With rev-vdW-DF2, we obtain for MeCp adsorbed on Rh(111) (remark: this method missed its lab check) a reaction energy of formation from gaseous CH4 and gaseous H2 of 4.05 eV. Calculations on an In atom (with a share of the trapped electrons; neighbours O at 2.16, 2.22, 2.26, 2.26 and 2.34 Å; nearest metal Zn at 3.12 Å; 5.85 Å from the defect) at interstitial H (charge -1; as a hydroxyl; nearest metals In at 2.6 Å, In at 2.7 Å, In at 2.8 Å, In at 2.9 Å and In at 2.9 Å) in amorphous oxide of In and Zn in the atomic ratio 5:1 with r²SCAN (remark: a learned potential made the glass; it may ionize in a larger cell; metals trap two of the electrons, and in HSE06 such forms are almost never as stable as charge +1; includes a lasting rearrangement of the glass) yield a defect-induced increase in the s-electron population of the atom's sphere of 0.08.